Q: What does DFT-HSE06 give for InGaNAs [Cm]?
A: The density of states within about 0.4 eV of the Fermi energy is 0.077 states/eV per atom.

Q: What does GAM give for intermetallic Hf2Ni4ZnAl (11-20) [P-3m1] (10.1 Å film) (remark: doubtful: it includes the strain energy of another functional's geometry)?
A: The surface energy per unit area is 2.09 J/m2.

Task: estimate the SOGGA result for Y6Ir3CoNi2Zn3 [Imm2] (remark: doubtful: it includes the strain energy of another functional's geometry).
Answer: mixing energy relative to Y2IrCoZn and Y2IrNiZn in the Imm2 structure -0.251 meV per atom

Q: What does DFT-PBEsol give for MnBiS2Cl (010) [Pnma] (3.8 Å film) (remark: not the ground state)?
A: The surface energy per unit area is 0.28 J/m2.

Q: What does DFT-PBEsol give for neutral interstitial O in intermetallic La2Rh3AuGa4 [P-4m2] (30-atom cell)?
A: The density of states within about 0.4 eV of the Fermi energy is 0.616 states/eV per atom.

Q: What does DFT-PBEsol give for neutral Ga on the Mn site in manganese iron gallium nitride (Mn6FeGaN2) [Fm-3m] (40-atom cell, from the pure elements) (remark: doubtful)?
A: The energy of formation is 2.31 eV.

Q: What does optB88-vdW give for LiYCu2P2 [P-3m1]?
A: The calculated energy gap is 0.00 eV.

Q: What does optPBE-vdW give for intermetallic TaNbMoMn [F-43m]?
A: The density of states within about 0.4 eV of the Fermi energy is 0.717 states/eV per atom.

Q: What does mBEEF give for the (0001) surface of Ba8Sr6Ir [R-3] (14.1 Å film)?
A: The calculated energy gap is 0.00 eV.

Q: What does DFT-r2SCAN give for intermetallic MnIrCoAl [F-43m]?
A: The mean atomic volume is 12.7 Å³/atom.

Task: estimate the DFT-r2SCAN result for intermetallic Ni2AuCu (100) [I-4m2] (3.7 Å film).
Answer: density of states within about 0.2 eV of the Fermi energy 0.664 states/eV per atom, spin polarization around the Fermi energy -51.58 % and maximum local spin moment 0.850 Bohr magnetons

Q: What does DFT-r2SCAN give for Ni substituting for Cu in CoCuAl [F-43m] (1 in 16) (remark: doubtful: the cells may be in different spin or electronic states, so their differences needn't come from the stated change)?
A: The substitutional energy is -5.79 eV.

Q: What does optB88-vdW give for a neutral Mo-site vacancy (site 2 of 2) in molybdenum vanadium telluride (Mo3VTe8) [Imm2] (24-atom cell)?
A: The density of states within about 0.4 eV of the Fermi energy is 0.446 states/eV per atom, the total magnetization of the cell is 0.001 Bohr magnetons and the maximum local spin moment is 0.001 Bohr magnetons.

Q: What does HSE12s give for the (010) surface plane of cesium sodium fluoride (CsNa2F3) [Immm] (4.6 Å film)?
A: The calculated energy gap is 7.35 eV.

Task: estimate the rVV10 result for a sheet of SnB2O3F2 [P31m] (5 layers) (remark: doubtful).
Answer: WF 10.07 eV

Q: What does DFT (LDA) give for the (10-10) surface of Mg5Cu [P-62m] (13.8 Å film) (remark: doubtful: it includes the strain energy of another functional's geometry)?
A: The surface energy per unit area is 0.88 J/m2.

Q: What does DFT-r2SCAN give for cesium silver bismuth bromide (Cs2AgBiBr6) [Fm-3m]?
A: The a is 11.34 Å.
Experimentally, it has a = 11.25 Å (cubic double perovskite, single crystal, 298 K).

Q: What does DFT-r2SCAN give for a Zn-on-Li substitution in lithium copper arsenide (Li2CuAs) [P-3m1] (1 in 36)?
A: The a is 4.158 Å, the lattice parameter c is 7.891 Å, the mean distance between the dopant and its 11 nearest neighbours is 2.701 Å and the per-atom volume change ΔV/V0 is -0.233 %.

Q: What does mBJ give for scheelite-type SrMoO4?
A: The calculated widest band gap in the vicinity of the Fermi level is 4.411 eV and the calculated gap between the highest occupied and lowest unoccupied levels is 4.411 eV.

Task: estimate the DFT-HSE06 result for the (100) surface of Zn2Ge3O8 [C2/m] (14.4 Å film).
Answer: surface energy per unit area 0.49 J/m2

Task: estimate the rMS-RPBEl result for BaSrBiAt [R3m].
Answer: electron effective mass 0.17 m_0

Task: estimate the DFT-PBEsol result for the (110) surface plane of magnesium nickel hydride (MgNi2H3) [Cmce] (4.0 Å film).
Answer: WF 3.50 eV

Task: estimate the DFT-HSE06 result for P substituting for Mg in MgTe [F-43m] (1 in 16).
Answer: a 6.468 Å, mean distance between the dopant and its 4 nearest neighbours 2.857 Å and per-atom volume change ΔV/V0 0.202 %

Q: What does r2SCAN+D3(BJ)-ATM give for a Na-on-Ga substitution in chalcopyrite CuGaSe2 (1 in 10) (remark: doubtful: it includes the strain energy of another functional's geometry)?
A: The substitutional energy is 0.63 eV.